| Crystal | Symmetry | Case | Functional | Remark | Substitution energy [eV] |
|---|---|---|---|---|---|
| laitakarite (Bi4Se3) | - | chlorine dopant on a selenium site (Cl_Se) (3-fold site), 1 in 12 | DFT-LDA | - | -0.38 |
| RuAl3 | P42/mnm | silicon dopant on an aluminum site (Si_Al) (9-fold site), 1 in 24 | BEEF-vdW | doubtful: it includes the strain energy of another functional's geometry | 0.46 |
| MgHfPd2 | Fm-3m | Ti substituting for Hf, 1 in 8 | PET-OMat-S (machine-learned potential) | - | 0.43 |
| NbRuCo4 | F-43m | zirconium dopant on a niobium site (Zr_Nb), 1 in 4 | PET-OMat-S (machine-learned potential) | - | -0.60 |